[DFT-r2SCAN] molecule of O2 occupying an interstice in an amorphous oxide of Ga and Zn in the atomic ratio 1:5, relative to gas-phase O2 with the Fermi level at the bottom of the conduction band, in the configuration beside a void that for defect charge 0 is triplet O2, one oxygen atom bonded to zinc at 2.40 Å and the other to no metal (remark: a learned potential made the glass; not checked against measurements, and a related check on crystals missed; without dispersion; one site in one model): formation energy (charge 0) = 0.38 eV, formation energy (charge -1) = -0.40 eV, formation energy (charge -2) = -0.86 eV
[rev-vdW-DF2//r2SCAN+rVV10] Cu2O(100) with 5.6×10¹⁴ cm⁻² bridging OH (copper native oxide model), reaction O-H* + Hf(MeCp)2Me(OMe) → O-Hf(MeCp)2Me* + MeOH (Hf(MeCp)2Me(OMe) = methoxo(methyl)bis(methylcyclopentadienyl)hafnium), in-plane cell area 1.43 nm² (remark: not checked against measurements): reaction energy (from the separated reactants to the adsorbed products) = -0.49 eV, reaction energy (from the separated reactants to the separated products) = -0.21 eV, desorption energy of the gaseous product = 0.28 eV
[r2SCAN+rVV10] hydroxylated monoclinic HfO2(-111) surface (2.3 terminal OH/nm², 2.3 bridging OH/nm²), surface Hf atom (bonded to 6 O, and to N of the adsorbate; 1.8 Å below the adsorbate-free surface's top heavy atom; one of 2 alike) beside reacted Zr(NMe2)4 (split into C6H18N3Zr (on Hf and O) and C2H7N (with H from the slab, with no bond to the surface)), adsorbed at an areal density of 0.76/nm² (remark: other products may be lower): shortest bond length Hf-O = 2.09 Å, longest bond length Hf-O = 2.28 Å, bond length Hf-N (to the adsorbate) = 2.35 Å
[ωB97X-D3(BJ)] gaseous CoCp(NH3)⁻, quartet, in loosely held pieces, anion of: ammine(cyclopentadienyl)cobalt (remark: a structure keeps a stray imaginary mode; the ion is at best metastable): Hirshfeld charge on the Co atom = -0.38 e, Hirshfeld spin population on the Co atom = 2.84